Relaxed structures from a DFT study of interstitial H in amorphous In-Ga-Sn oxide (In:Ga:Sn = 1:1:1)

They can include metastable forms and reference structures, such as a clean host or a free molecule. Learned potentials proposed many of the starting structures, and made any amorphous part.

A periodic cell (Ga19HIn19O95Sn19, charge -1), relaxed in r2SCAN:
153
Lattice="12.5001 0 0 0 12.5001 0 0 0 12.5001" pbc="T T T"
O 7.824 0.318 0.129
Sn 4.04 12.477 0.061
O 2.105 3.963 0.264
O 10.013 5.574 0.503
O 2.337 6.648 0.539
Sn 2.466 8.761 0.494
In 5.356 6.653 0.583
O 11.23 2.612 0.68
Ga 9.917 3.799 0.737
Sn 4.112 3.214 0.782
H 10.99 11.186 0.791
O 3.349 10.767 0.909
Ga 11.802 7.236 0.989
O 0.431 8.754 1.063
Sn 7.597 2.097 1.204
Sn 7.135 11.122 1.15
O 0.356 0.495 1.257
O 3.157 1.393 1.367
O 10.147 8.071 1.418
O 5.535 12.358 1.456
Ga 8.966 6.624 1.66
O 5.793 2.591 1.752
O 7.14 6.411 1.84
Ga 1.521 1.73 2.051
In 1.658 5.018 2.065
O 5.991 9.852 2.233
O 8.923 3.36 2.289
O 12.426 6.165 2.333
O 8.808 11.025 2.294
O 4.616 6.581 2.531
O 2.924 8.818 2.461
O 3.432 3.939 2.553
Ga 4.17 10.209 2.583
Ga 11.958 12.062 2.593
O 0.564 3.206 2.652
Ga 9.87 9.417 2.799
O 11.492 10.301 2.753
O 7.649 1.029 2.895
In 5.539 0.737 3.321
O 10.735 0.704 3.308
O 9.474 5.921 3.326
O 8.443 8.532 3.488
Sn 6.14 6.073 3.691
O 3.973 11.74 3.705
O 0.847 11.452 3.771
O 1.845 1.423 3.911
Sn 8.912 12.363 3.924
Ga 12.258 6.817 4.026
In 3.199 7.354 4
O 11.052 8.238 4.096
In 11.963 2.359 4.2
O 6.862 4.245 4.194
Sn 8.902 4.208 4.166
O 1.995 5.486 4.242
In 6.79 9.488 4.212
O 1.162 8.044 4.449
O 4.683 9.158 4.361
Sn 0.034 9.685 4.42
In 2.955 3.269 4.462
O 6.88 11.609 4.487
O 4.69 1.975 4.634
O 9.743 10.754 4.78
Sn 2.392 12.207 4.794
In 9.215 7.263 5.028
O 10.161 2.973 5.069
O 4.619 6.139 5.103
O 6.91 7.357 5.114
O 11.83 5.716 5.369
O 8.619 0.804 5.697
O 0.995 3.267 5.66
O 2.366 10.339 5.696
Ga 0.967 5.143 5.824
O 9.01 5.352 5.848
O 11.84 1.098 5.925
In 5.707 3.227 5.967
Ga 4.122 9.833 5.961
O 12.027 10.302 6.233
O 3.733 3.793 6.288
O 2.047 0.301 6.642
O 9.934 8.356 6.587
In 6.93 12.142 6.592
Sn 9.967 10.443 6.723
Sn 10.085 1.694 6.83
Sn 5.566 6.697 6.825
O 7.818 10.18 6.816
O 4.273 8.29 6.909
O 4.957 11.185 6.863
O 6.446 4.879 6.958
O 6.331 1.567 7.086
Sn 0.859 1.805 7.112
O 1.611 5.65 7.431
In 1.218 10.391 7.504
In 8.367 4.916 7.745
O 9.997 12.323 7.713
O 9.002 2.917 8.012
O 6.935 7.542 8.029
O 1.502 8.386 7.96
O 11.748 2.525 8.109
In 3.187 4.423 8.17
Ga 10.355 7.992 8.307
Ga 6.968 9.445 8.326
O 2.021 2.629 8.481
O 4.454 6.18 8.53
O 10.394 9.831 8.612
Ga 4.606 11.316 8.73
Ga 5.775 1.729 8.82
O 9.325 6.509 8.819
Ga 0.919 6.786 8.769
O 6.703 11.512 8.839
In 3.442 8.213 8.863
O 0.403 11.697 8.885
O 4.97 3.323 8.973
O 2.866 10.577 9.016
O 4.411 0.576 9.232
O 11.693 7.191 9.25
O 5.184 9.466 9.249
In 10.824 11.787 9.584
Ga 12.211 3.411 9.683
O 7.518 4.887 9.763
O 0.573 5.021 9.834
Ga 7.735 6.896 9.913
O 7.769 8.943 9.922
O 7.226 1.556 9.998
In 8.904 2.858 10.177
In 5.386 4.958 10.236
O 2.197 7.094 10.165
In 2.95 2.037 10.253
Ga 1.614 11.331 10.294
O 10.579 4.191 10.373
O 3.185 4.368 10.355
O 10.398 1.285 10.512
O 9.097 11.206 10.727
Sn 7.39 12.199 10.655
O 0.661 2.278 10.816
Sn 10.691 6.168 10.764
O 6.166 6.943 11.024
O 2.538 0.123 11.2
In 5.916 9.154 11.222
Ga 9.085 9.301 11.245
O 9.077 7.256 11.263
O 10.901 9.146 11.277
O 12.238 11.913 11.277
Sn 1.831 5.497 11.392
O 1.433 9.878 11.505
O 5.72 11.35 11.543
O 4.483 1.886 11.741
Sn 11.869 1.281 11.943
O 12.308 6.373 11.941
O 8.454 3.131 12.233
O 4.344 8.374 12.326
O 5.08 4.736 12.36
Sn 12.09 10.183 12.394
O 7.652 9.568 12.48

A periodic cell (Ga19HIn19O95Sn19, charge -1), relaxed in HSE06:
153
Lattice="12.5001 0 0 0 12.5001 0 0 0 12.5001" pbc="T T T"
O 7.795 0.311 0.136
Sn 4.035 12.48 0.062
O 2.113 3.992 0.261
O 9.968 5.543 0.478
O 2.313 6.665 0.522
Sn 2.476 8.756 0.499
In 5.371 6.642 0.589
O 11.212 2.599 0.662
Ga 9.891 3.775 0.731
Sn 4.102 3.213 0.775
H 11.033 11.183 0.816
O 3.35 10.773 0.909
Ga 11.82 7.258 0.99
O 0.439 8.773 1.06
Sn 7.581 2.084 1.211
Sn 7.131 11.133 1.162
O 0.341 0.498 1.276
O 3.136 1.399 1.333
O 10.144 8.049 1.419
O 5.52 12.354 1.467
O 5.783 2.583 1.726
Ga 8.971 6.596 1.652
O 7.141 6.434 1.853
Ga 1.521 1.713 2.066
In 1.638 4.998 2.067
O 5.989 9.873 2.239
O 8.896 3.35 2.286
O 12.434 6.174 2.327
O 8.793 11.02 2.307
O 3.395 3.906 2.547
O 4.625 6.559 2.531
O 2.949 8.816 2.451
Ga 4.166 10.226 2.58
Ga 11.943 12.06 2.603
O 0.55 3.184 2.655
Ga 9.86 9.404 2.775
O 11.47 10.302 2.77
O 7.641 1.002 2.889
In 5.541 0.709 3.337
O 10.72 0.697 3.319
O 9.461 5.913 3.324
O 8.452 8.552 3.521
Sn 6.142 6.085 3.698
O 3.951 11.742 3.722
O 0.814 11.447 3.805
O 1.882 1.409 3.904
Sn 8.909 12.355 3.938
Ga 12.297 6.83 4.023
In 3.206 7.361 3.98
O 11.053 8.222 4.088
In 11.926 2.378 4.186
Sn 8.884 4.217 4.161
O 6.861 4.269 4.19
O 1.993 5.536 4.217
In 6.782 9.488 4.195
O 1.165 8.094 4.43
O 4.684 9.173 4.367
Sn 12.482 9.687 4.433
In 2.984 3.232 4.455
O 6.884 11.599 4.504
O 4.742 1.997 4.619
O 9.758 10.779 4.81
Sn 2.363 12.195 4.806
In 9.226 7.26 5.025
O 10.132 2.976 5.051
O 4.624 6.173 5.103
O 6.912 7.362 5.102
O 11.869 5.737 5.368
O 1.018 3.285 5.622
O 8.627 0.793 5.71
O 2.378 10.367 5.745
Ga 1.002 5.156 5.812
O 9.01 5.353 5.841
O 11.841 1.156 5.916
In 5.711 3.231 5.985
Ga 4.128 9.84 5.971
O 3.739 3.798 6.27
O 12.021 10.278 6.251
O 2.036 0.359 6.62
O 9.927 8.362 6.58
In 6.928 12.142 6.6
Sn 9.958 10.444 6.741
Sn 10.09 1.689 6.828
Sn 5.576 6.705 6.821
O 6.462 4.893 6.933
O 4.295 8.3 6.916
O 7.834 10.215 6.864
O 4.98 11.175 6.877
O 6.334 1.566 7.09
Sn 0.872 1.864 7.082
O 1.609 5.613 7.447
In 1.203 10.332 7.52
In 8.372 4.91 7.74
O 10.046 12.325 7.712
O 9.027 2.918 8.012
O 6.921 7.562 8.026
O 1.521 8.348 7.959
O 11.775 2.541 8.103
In 3.21 4.415 8.166
Ga 10.345 7.979 8.296
Ga 6.955 9.453 8.342
O 2.038 2.632 8.476
O 4.464 6.174 8.513
O 10.371 9.816 8.617
Ga 4.607 11.317 8.735
Ga 5.778 1.73 8.825
O 9.307 6.507 8.795
Ga 0.92 6.763 8.776
In 3.457 8.19 8.851
O 6.676 11.511 8.864
O 0.392 11.591 8.922
O 4.997 3.336 8.959
O 2.875 10.566 9
O 4.408 0.584 9.222
O 11.682 7.162 9.232
O 5.172 9.457 9.273
In 10.824 11.77 9.594
Ga 12.216 3.412 9.687
O 7.506 4.904 9.749
O 0.574 5.022 9.867
Ga 7.736 6.896 9.91
O 7.751 8.941 9.935
O 7.238 1.54 9.99
In 2.942 2.02 10.245
In 8.925 2.826 10.175
In 5.392 4.958 10.236
O 2.211 7.082 10.154
O 3.196 4.37 10.345
Ga 1.645 11.297 10.288
O 10.575 4.194 10.357
O 10.421 1.285 10.504
O 9.074 11.225 10.705
Sn 7.363 12.194 10.666
O 0.664 2.279 10.82
Sn 10.694 6.159 10.761
O 6.173 6.94 11.038
O 2.552 0.104 11.184
O 9.106 7.27 11.227
In 5.909 9.152 11.233
Ga 9.079 9.323 11.229
O 10.892 9.195 11.29
O 12.226 11.926 11.292
Sn 1.854 5.502 11.387
O 1.449 9.875 11.52
O 5.696 11.362 11.546
O 4.457 1.887 11.736
Sn 11.875 1.283 11.938
O 12.283 6.389 11.942
O 8.446 3.084 12.228
O 5.061 4.739 12.359
O 4.358 8.368 12.351
Sn 12.11 10.195 12.389
O 7.642 9.609 12.466

A periodic cell (Ga19HIn19O95Sn19, charge -1), relaxed in r2SCAN:
153
Lattice="12.5001 0 0 0 12.5001 0 0 0 12.5001" pbc="T T T"
Sn 12.104 10.106 0.01
O 11.525 3.21 0.128
O 7.651 9.401 0.1
Sn 4.043 12.455 0.059
O 7.89 0.349 0.24
O 2.074 3.896 0.2
H 9.48 0.302 0.455
O 2.313 6.547 0.461
Sn 2.421 8.629 0.469
In 5.363 6.628 0.575
Sn 4.098 3.212 0.715
O 10.359 0.629 0.778
Ga 10.025 3.921 0.771
O 10.022 5.73 0.838
Ga 11.565 6.995 0.894
O 3.34 10.726 0.87
O 0.326 8.515 0.952
Sn 7.054 11.122 1.034
O 10.031 8.236 1.174
O 0.369 0.714 1.27
Sn 7.696 2.128 1.296
O 3.234 1.364 1.44
O 5.52 12.385 1.445
O 5.83 2.658 1.677
O 11.299 10.633 1.798
O 7.109 6.424 1.908
Ga 8.905 6.84 1.898
In 1.594 4.971 2
Ga 1.585 1.802 2.09
O 5.921 9.829 2.133
Ga 11.468 12.401 2.164
O 9.106 3.348 2.345
O 12.409 6.157 2.305
O 8.652 11.041 2.32
O 2.85 8.773 2.433
O 3.349 3.858 2.492
O 4.577 6.474 2.514
Ga 4.11 10.195 2.546
O 0.493 3.21 2.668
Ga 9.956 9.592 2.728
O 7.549 1.163 3.063
In 5.373 0.921 3.179
O 8.579 8.482 3.37
O 10.614 0.749 3.49
O 9.528 6.008 3.464
O 0.727 11.39 3.632
Sn 6.11 6.004 3.697
O 11.334 8.604 3.734
O 3.928 11.748 3.665
Ga 12.212 6.937 3.926
O 1.832 1.457 3.951
In 3.205 7.294 3.971
In 6.807 9.434 4.02
Sn 8.782 12.346 3.961
In 11.931 2.334 4.226
O 6.919 4.23 4.189
Sn 8.962 4.224 4.212
O 2.018 5.415 4.209
O 4.661 9.123 4.282
In 2.939 3.343 4.478
O 1.226 7.925 4.549
O 6.893 11.481 4.513
O 4.662 2.057 4.632
Sn 0.336 9.7 4.558
O 9.852 10.741 4.631
Sn 2.279 12.167 4.676
O 6.913 7.394 5.048
O 4.646 6.147 5.124
In 9.092 7.269 5.118
O 10.156 2.969 5.172
O 11.798 5.869 5.306
O 2.315 10.268 5.576
O 0.948 3.307 5.657
Ga 0.906 5.196 5.75
O 8.633 0.648 5.805
O 11.857 1.048 5.907
O 9.012 5.343 5.909
Ga 4.122 9.802 5.886
In 5.7 3.195 6.045
O 3.744 3.837 6.296
O 12.106 10.327 6.291
O 10.155 8.385 6.404
O 1.939 0.157 6.6
Sn 10.031 10.503 6.641
In 6.858 12.063 6.583
Sn 5.623 6.711 6.849
O 7.932 10.149 6.832
O 4.836 11.191 6.814
Sn 10.103 1.612 6.874
O 6.484 4.892 6.935
O 4.379 8.317 6.908
O 6.277 1.508 7.114
Sn 0.863 1.793 7.052
O 1.585 5.655 7.374
In 1.32 10.556 7.532
In 8.404 4.779 7.772
O 1.668 8.498 7.829
O 10.134 12.262 7.769
O 11.738 2.465 8.046
O 8.93 2.772 8.035
O 7.047 7.552 8.037
In 3.172 4.425 8.158
Ga 10.363 8.016 8.174
O 2.069 2.571 8.387
Ga 7.101 9.456 8.394
O 4.489 6.2 8.542
Ga 1.005 6.95 8.561
O 10.273 9.808 8.559
O 9.474 6.453 8.684
Ga 4.622 11.3 8.714
O 6.639 11.444 8.737
Ga 5.756 1.705 8.876
O 5.02 3.355 8.936
In 3.517 8.239 8.878
O 11.812 7.369 9.102
O 2.897 10.579 9.082
O 0.363 11.555 9.061
O 4.371 0.558 9.228
O 5.24 9.428 9.284
Ga 12.126 3.242 9.672
O 7.537 4.944 9.723
In 10.823 11.603 9.724
O 0.35 4.956 9.785
Ga 7.836 6.87 9.872
O 2.158 7.028 10.05
O 7.902 8.916 10.03
O 7.159 1.488 10.074
O 10.45 4.077 10.105
In 2.862 1.965 10.228
In 8.875 2.691 10.233
In 5.417 4.978 10.198
O 3.086 4.319 10.282
Sn 10.939 5.99 10.335
Ga 1.604 11.253 10.417
O 10.42 1.158 10.472
Sn 7.666 12.06 10.52
O 0.655 2.09 10.678
O 6.294 6.934 11.073
O 9.362 7.063 11.124
O 2.542 0.067 11.237
In 5.954 9.117 11.246
Sn 1.732 5.436 11.309
O 10.556 9.889 11.303
O 1.411 9.741 11.513
O 12.28 11.855 11.531
Ga 9.121 8.832 11.642
O 5.872 11.287 11.63
O 4.412 1.875 11.704
O 12.248 6.304 11.826
Sn 11.817 1.343 12.01
O 8.558 3.16 12.301
O 5.041 4.746 12.286
O 4.312 8.296 12.273

A periodic cell (Ga19HIn19O95Sn19, charge -1), relaxed in HSE06:
153
Lattice="12.5001 0 0 0 12.5001 0 0 0 12.5001" pbc="T T T"
Sn 12.109 10.105 0.019
O 11.501 3.172 0.133
O 7.66 9.446 0.078
Sn 4.041 12.461 0.065
O 2.073 3.925 0.183
O 7.888 0.357 0.263
H 9.452 0.314 0.436
O 2.291 6.556 0.442
Sn 2.424 8.618 0.477
In 5.373 6.618 0.576
O 10.35 0.604 0.736
Sn 4.078 3.221 0.698
Ga 10.007 3.9 0.761
O 10.02 5.708 0.83
Ga 11.565 6.993 0.889
O 0.324 8.516 0.945
O 3.351 10.741 0.875
Sn 7.064 11.143 1.047
O 10.04 8.21 1.215
O 0.342 0.712 1.285
Sn 7.681 2.125 1.307
O 3.219 1.369 1.426
O 5.515 12.395 1.444
O 5.816 2.656 1.647
O 11.302 10.63 1.799
O 7.11 6.456 1.914
Ga 8.914 6.815 1.887
In 1.57 4.947 1.989
Ga 1.577 1.764 2.116
O 5.935 9.859 2.139
Ga 11.41 12.406 2.135
O 9.079 3.346 2.34
O 12.416 6.159 2.299
O 8.656 11.042 2.339
O 2.88 8.772 2.42
O 3.324 3.848 2.471
O 4.595 6.458 2.514
Ga 4.12 10.212 2.542
O 0.491 3.182 2.681
Ga 9.966 9.579 2.734
O 7.526 1.139 3.06
In 5.345 0.96 3.151
O 8.592 8.5 3.412
O 10.586 0.751 3.476
O 9.507 6 3.466
Sn 6.12 6.019 3.701
O 11.36 8.62 3.747
O 0.76 11.372 3.662
O 3.932 11.761 3.676
Ga 12.247 6.957 3.914
In 3.222 7.291 3.947
O 1.873 1.45 3.962
In 6.815 9.435 4.008
Sn 8.77 12.339 3.982
In 11.896 2.339 4.216
Sn 8.946 4.229 4.21
O 6.924 4.256 4.17
O 2.024 5.42 4.195
O 4.673 9.135 4.281
In 2.943 3.352 4.464
O 1.258 7.948 4.526
O 4.684 2.103 4.611
Sn 0.347 9.703 4.58
O 6.927 11.451 4.553
O 9.866 10.767 4.664
Sn 2.288 12.162 4.694
O 6.917 7.391 5.042
O 4.654 6.17 5.119
In 9.09 7.258 5.119
O 10.136 2.975 5.156
O 11.827 5.901 5.296
O 0.945 3.313 5.639
O 2.333 10.28 5.609
Ga 0.918 5.2 5.74
O 8.631 0.661 5.816
O 11.846 1.085 5.898
O 9.011 5.338 5.911
Ga 4.137 9.802 5.888
In 5.671 3.19 6.08
O 3.725 3.84 6.291
O 12.114 10.298 6.309
O 10.121 8.386 6.411
O 1.908 0.173 6.594
In 6.864 12.063 6.599
Sn 10.033 10.497 6.654
Sn 5.626 6.707 6.844
O 4.85 11.187 6.822
Sn 10.104 1.609 6.874
O 6.489 4.893 6.905
O 4.41 8.324 6.914
O 7.948 10.18 6.888
Sn 0.862 1.818 7.03
O 6.27 1.504 7.12
O 1.578 5.641 7.376
In 1.321 10.541 7.544
In 8.395 4.778 7.773
O 1.687 8.49 7.837
O 10.16 12.259 7.762
O 11.75 2.456 8.048
O 8.959 2.781 8.043
O 7.03 7.559 8.035
In 3.165 4.418 8.157
Ga 10.359 8.005 8.169
O 2.066 2.563 8.382
Ga 7.076 9.455 8.401
O 4.49 6.192 8.525
Ga 1.012 6.945 8.556
O 10.294 9.797 8.562
O 9.464 6.45 8.689
Ga 4.614 11.309 8.714
O 6.612 11.444 8.756
Ga 5.758 1.709 8.885
O 5.033 3.364 8.92
In 3.532 8.224 8.862
O 11.806 7.329 9.074
O 2.9 10.582 9.075
O 0.369 11.5 9.086
O 4.367 0.57 9.225
O 5.228 9.419 9.31
Ga 12.132 3.241 9.672
O 7.505 4.978 9.7
In 10.841 11.589 9.716
O 0.35 4.948 9.803
Ga 7.823 6.875 9.872
O 2.169 7.02 10.035
O 7.891 8.915 10.024
O 7.175 1.48 10.063
O 10.452 4.075 10.116
In 2.849 1.947 10.218
In 8.911 2.643 10.238
In 5.406 4.981 10.189
O 3.084 4.324 10.27
Sn 10.931 5.989 10.334
Ga 1.621 11.229 10.428
O 10.441 1.13 10.464
Sn 7.643 12.046 10.52
O 0.653 2.085 10.683
O 6.291 6.949 11.087
O 9.368 7.083 11.115
O 2.562 0.051 11.226
Sn 1.736 5.445 11.295
In 5.94 9.126 11.267
O 10.566 9.895 11.314
O 1.426 9.738 11.542
O 12.295 11.845 11.548
Ga 9.104 8.862 11.588
O 5.866 11.297 11.642
O 4.378 1.881 11.703
O 12.231 6.311 11.814
Sn 11.826 1.326 12.005
O 8.548 3.129 12.297
O 5.025 4.752 12.275
O 4.322 8.294 12.308

A periodic cell (Ga19In19O95Sn19), relaxed in r2SCAN:
152
Lattice="12.5001 0 0 0 12.5001 0 0 0 12.5001" pbc="T T T"
O 7.599 9.482 0.023
Sn 12.065 10.202 0.012
O 11.485 3.345 0.053
O 2.09 3.863 0.088
Sn 3.897 12.406 0.107
O 2.32 6.576 0.488
Sn 2.396 8.694 0.52
In 5.323 6.636 0.598
O 9.99 0.97 0.826
Sn 4.298 3.152 0.767
Ga 10.008 4.03 0.779
O 10.04 5.829 0.876
Ga 11.59 7.047 0.901
O 0.303 8.599 0.957
O 3.207 10.714 0.978
O 10.018 8.323 1.129
Sn 7.046 11.076 1.097
O 0.176 0.775 1.22
Sn 8.034 1.916 1.152
O 3.173 1.351 1.421
O 5.448 12.273 1.438
O 6.055 2.484 1.534
O 11.245 10.77 1.769
In 1.636 4.932 1.944
O 7.118 6.483 1.911
Ga 8.91 6.92 1.934
Ga 11.124 0.081 1.992
Ga 1.499 1.73 2.044
O 5.928 9.777 2.171
O 9.176 3.359 2.343
O 12.477 6.18 2.272
O 8.654 11.038 2.322
O 3.439 3.878 2.431
O 4.598 6.464 2.543
O 2.874 8.739 2.488
Ga 4.12 10.181 2.616
O 0.529 3.206 2.657
Ga 10.005 9.628 2.73
O 7.648 1.01 2.897
In 5.501 0.907 3.121
O 8.627 8.493 3.363
O 9.567 6.037 3.463
O 10.617 0.727 3.574
O 0.891 11.313 3.61
Sn 6.158 6.037 3.7
O 11.403 8.615 3.679
O 4.014 11.749 3.725
O 1.827 1.431 3.915
Ga 12.248 6.92 3.907
In 3.231 7.254 4.005
Sn 8.805 12.32 4.01
In 6.854 9.445 4.063
In 12.007 2.292 4.248
Sn 9.042 4.231 4.189
O 6.979 4.257 4.176
O 2.06 5.367 4.184
O 4.713 9.124 4.319
In 2.954 3.305 4.415
O 4.742 2.115 4.487
Sn 0.419 9.675 4.533
O 1.259 7.882 4.601
O 9.86 10.708 4.627
O 6.926 11.502 4.557
Sn 2.337 12.167 4.691
In 9.142 7.27 5.124
O 6.966 7.414 5.062
O 10.232 2.981 5.173
O 4.705 6.138 5.153
O 11.831 5.832 5.27
O 2.407 10.284 5.649
O 1.01 3.281 5.679
Ga 0.941 5.17 5.729
O 8.65 0.702 5.812
O 11.936 1.035 5.945
In 5.753 3.277 5.888
O 9.054 5.341 5.896
Ga 4.203 9.829 5.912
O 3.761 3.747 6.263
O 12.149 10.316 6.255
O 10.209 8.394 6.395
O 2.041 0.188 6.619
Sn 10.09 10.505 6.627
In 6.975 12.093 6.66
O 7.965 10.159 6.81
Sn 10.166 1.638 6.863
O 6.514 4.896 6.941
Sn 5.692 6.739 6.867
O 4.434 8.335 6.924
O 4.989 11.185 6.898
O 6.219 1.532 7.003
Sn 0.938 1.792 7.109
O 1.611 5.644 7.361
In 1.318 10.529 7.528
O 10.193 12.269 7.726
In 8.447 4.798 7.76
O 1.713 8.485 7.809
O 11.774 2.511 8.021
O 8.945 2.778 7.998
In 3.188 4.396 8.116
O 7.109 7.581 8.057
Ga 10.393 8.027 8.167
O 2.129 2.518 8.515
O 4.521 6.222 8.537
Ga 1.028 6.947 8.547
Ga 7.302 9.499 8.46
O 10.249 9.819 8.556
Ga 5.728 1.869 8.71
O 9.508 6.474 8.684
Ga 4.542 11.182 8.698
O 4.961 3.435 8.921
In 3.557 8.206 8.857
O 7.312 11.418 8.988
O 0.355 11.579 9.027
O 11.846 7.415 9.099
O 2.861 10.591 9.101
O 5.333 9.515 9.235
O 4.972 0.302 9.427
Ga 12.097 3.329 9.626
O 7.548 4.959 9.707
In 10.822 11.627 9.688
O 0.366 5.013 9.776
Ga 7.87 6.865 9.885
O 7.07 1.765 10.016
O 10.44 4.142 10.022
O 2.163 7.097 10.056
O 7.943 8.845 10.089
In 8.873 2.76 10.194
In 5.429 5.014 10.208
O 3.08 4.439 10.26
Sn 10.962 6.039 10.332
O 10.252 1.114 10.428
Ga 1.55 11.34 10.41
In 2.572 2.306 10.616
Sn 6.7 12.417 10.596
O 0.46 2.106 10.681
O 6.279 6.923 11.082
O 2.514 0.164 11.172
O 9.384 7.048 11.152
In 5.936 9.062 11.218
Sn 1.733 5.531 11.321
O 10.51 9.955 11.292
O 1.375 9.862 11.544
O 12.149 11.959 11.515
O 5.463 11.184 11.619
O 4.386 1.851 11.698
Ga 9.143 8.823 11.698
O 12.267 6.37 11.822
Sn 11.554 1.432 12.007
O 8.574 3.235 12.253
O 5.065 4.745 12.296
O 4.28 8.315 12.282
O 7.639 0.158 12.386
